crystal, symmetry, method, remark, E_f [eV per atom], experiment
Zn3CuSe4, No. 215, GGA-PBEsol, -, -0.49, -
CaNi2Sb2, No. 139, r2SCAN meta-GGA, -, -0.53, -
YAuOTe, No. 67, SevenNet-l3i5 (machine-learned potential), -, -1.81, -
Y3Rh2ZnIn3, P-62m, DFT-LDA, doubtful: it includes the strain energy of another functional's geometry, -0.69, -
ordered BeAg2Si0.5Ge0.5Se4, No. 38, DFT-LDA, doubtful: it includes the strain energy of another functional's geometry, -0.25, -
ordered SrPd2As1.5Sb0.5, No. 115, r2SCAN+SOC, -, -0.81, -
LaCuAg3Si2, No. 38, N12, doubtful: it includes the strain energy of another functional's geometry, -0.39, -
B1 indium nitride, -, WC, doubtful: it includes the strain energy of another functional's geometry, 0.00, InN (P63mc): formation enthalpy = -4.2 kcal/mol (298 K)
Co3Ni5B8, Cm, OFR2, doubtful: it includes the strain energy of another functional's geometry, -0.30, -
ZrTiNi4Te6, Pm, optB88-vdW, doubtful: it includes the strain energy of another functional's geometry, -0.42, -
ordered In0.625Ga0.375Te0.5Se0.5, No. 156, PBEsol+D3(BJ), doubtful: it includes the strain energy of another functional's geometry, -0.29, -
Ni2C, No. 136, r2SCAN meta-GGA, -, 0.15, -
InAlTe2, Cm, optB86b-vdW, doubtful: it includes the strain energy of another functional's geometry, -0.35, -
SrYMg4Pd2, Amm2, mBEEF, doubtful: it includes the strain energy of another functional's geometry, -0.54, -
Lu2Pb2O7, No. 227, MACE-MPA-0 (machine-learned potential), -, -2.27, -
Au5Ag4Sb, No. 156, GGA-PBEsol, -, 0.13, -